Simulation summary

Task: estimate the a collision-limit estimate on ωB97M-V//PBE0-D3(BJ) with Lindemann falloff result for the gas-phase reaction RuF5 → RuF4 + F (remark: not checked against measurements).
Answer: log10 of an upper bound on the rate constant in s⁻¹ (300 °C, in 100 Pa of N2) -5.8

Q: What does a collision-limit estimate on PBE0-D3(BJ) with Lindemann falloff give for the gas-phase reaction Si(CH3)3(N(C(CH3)(NCH3))(CH3)) → Si(CH3)3(NC(CH3)(NCH3)) + CH3 (remark: not checked against measurements; a species has a lower, rearranged form)?
A: The log10 of an upper bound on the rate constant in s⁻¹ (300 °C, in 100 Pa of N2) is -10.0.